Simulation summary

According to PET-OMat-S (machine-learned potential), TaNbW2Co8 in P3m1 has a cell volume per atom of 12.3 A^3/atom.

At the r2SCAN level, Zn4Mg6Se2TeS7 in Pm shows an electron effective mass of 0.22 m_e.

According to PET-OMAD-S (machine-learned potential), In4La3Ge2 in C2/m (-1.5% biaxial strain in the (001) plane) has a cell volume per atom of 26.4 A^3/atom.

At the PBEsol level, Rh3Zn in Imm2 shows a unit-cell edge length a of 2.700 Å, a cell length b of 8.581 Å, a lattice parameter c of 4.637 Å, a calculated density of 11.57 g/cm³ and an average nearest-neighbour interatomic distance of 2.614 Å.

According to SCAN+rVV10, HgZnAs2P2 in C2 (C2 order with 50% unlike pairs) (remark: doubtful: it includes the strain energy of another functional's geometry) has an E_form of -0.02 eV/atom.

At the SevenNet-0 (machine-learned potential) level, Ag2Ir2Ca3SrN2 in Fmmm shows an incompressibility of 58 GPa.

According to PET-OMat-S (machine-learned potential), TaHf3N in Pm-3m has an E_form of -0.72 eV/atom.

According to SOGGA, Mn4CoNi15 in P4/mmm (remark: doubtful: it includes the strain energy of another functional's geometry) has an E_form of -0.07 eV/atom.